Q: What does DFT (PBEsol) give for Ca<sub>2</sub>LuSbO<sub>6</sub> (C2/m)?
A: The formation energy is -2.79 eV/atom.

Q: What does r2SCAN meta-GGA give for MgMnCu<sub>4</sub>Al<sub>2</sub> (P4/mmm) (remark: not the ground state)?
A: The reflectance at 589 nm is 64.15 %, the refractive index at 589 nm is 2.231, the extinction coefficient at 589 nm is 3.802, the refractive index at 193 nm is 1.021 and the extinction coefficient at 193 nm is 2.030.

Task: estimate the r2SCAN meta-GGA result for TiIn2AlO6 (R3) (+1% biaxial strain in the (0001) plane).
Answer: lattice constant a 5.307 Å, lattice constant c 13.60 Å, density 6.013 g/cm³, mean distance to the nearest neighbour 1.987 Å, shortest distance from In to its first shell of neighbours 2.134 Å and longest distance from In to its first shell of neighbours 2.318 Å

Task: estimate the r2SCAN meta-GGA result for Sc2MoS (R-3m).
Answer: density of states within about 0.2 eV of the Fermi level 0.689 states/eV per atom, mean Fermi velocity 2.733 10⁵ m/s, spin polarisation near the Fermi level -5.73 % and largest spin moment on one atom 0.784 μB

Task: estimate the r2SCAN meta-GGA result for Ta3RhFe2Al3 (P-62m) (on the lattice of Hf3RhFe2Al3).
Answer: net magnetic moment 0.22 μB/atom

Task: estimate the PET-MAD-S 1.6+D3(BJ) (machine-learned potential) result for C<sub>36</sub>H<sub>30</sub>N<sub>4</sub> (P-1) (external pressure of 2 GPa).
Answer: lowest optical phonon at the zone centre (negative if imaginary) 51.03 cm⁻¹

Q: What does HSE06 hybrid DFT give for HfZr<sub>5</sub>Se<sub>6</sub> (P-62m)?
A: The bulk modulus is 108 GPa.

Q: What does r²SCAN-L give for MoTi<sub>5</sub>ZrN<sub>7</sub> (R3m)?
A: The theoretical band gap is 0.00 eV.

Task: estimate the MACE-MPA-0 (machine-learned potential) result for La<sub>2</sub>Au<sub>4</sub>Zn<sub>2</sub>AlGa (C222) ([100], [010] shear strain component = +1.8%).
Answer: energy relative to the unstrained cell 0.556 meV/atom and shear stress 0.463 GPa

Task: estimate the r²SCAN+SOC result for Ca<sub>2</sub>LaPt<sub>2</sub>PdGa<sub>3</sub> (Amm2).
Answer: density of states within about 0.2 eV of the Fermi level 0.523 states/eV per atom

Task: estimate the r2SCAN meta-GGA result for MoCo<sub>3</sub> (I4/mmm) (fixed MoPt<sub>3</sub> cell) (remark: doubtful).
Answer: density of states within about 0.2 eV of the Fermi level 0.955 states/eV per atom, mean Fermi velocity 2.497 10⁵ m/s, spin polarisation near the Fermi level -24.83 % and largest spin moment on one atom 1.852 μB

Q: What does HSE06 hybrid DFT give for NaCuI6 (P-1)?
A: The elastic Debye temperature is 81.45 K.

Task: estimate the r2SCAN meta-GGA result for Lu<sub>3</sub>As<sub>2</sub>Se (P-3m1) (fixed Sc<sub>3</sub>As<sub>2</sub>Se cell).
Answer: density of states within about 0.2 eV of the Fermi level 0.208 states/eV per atom

Q: What does MACE-MPA-0 (machine-learned potential) give for Ti<sub>4</sub>MoCu<sub>3</sub> (P4/mmm) (-2.4% [100] uniaxial strain, lateral dimensions fixed)?
A: The energy relative to the unstrained cell is 4.871 meV/atom and the uniaxial stress, positive in tension is -4.357 GPa.

Task: estimate the PET-MAD-S 1.6 (machine-learned potential) result for ilmenite-type magnesium metastannate.
Answer: elastic constant C44 79.43 GPa, Poisson's ratio (Hill average) 0.269, longitudinal speed of sound in a polycrystal 6.992 km/s, transverse speed of sound in a polycrystal 3.931 km/s and elastic Debye temperature 580.4 K

Task: estimate the SevenNet-0 (machine-learned potential) result for Zn₄SSeTe₂ (#12) (remark: without LO-TO splitting).
Answer: highest zone-center phonon frequency 167 cm-1